Simulation summary

| crystal | symmetry | case | method | work function [eV] |
|---|---|---|---|---|
| PtPd₅Ag₄ | P4/mmm | (110)-oriented surface, 3.9 Å thick film | HSE06 hybrid DFT | 4.74 |
| BaZnIn | C2/m | (010) surface, 5.0 Å film | HSE06 hybrid DFT | 2.61 |
| CaRuRhAs₂ | I4̄m2 | (100)-oriented surface, 8.2 Å thick film | r2SCAN meta-GGA | 4.32 |
| Pd₃Ag₄ | Immm | (100)-oriented surface, 7.0 Å thick film | HSE06 hybrid DFT | 4.42 |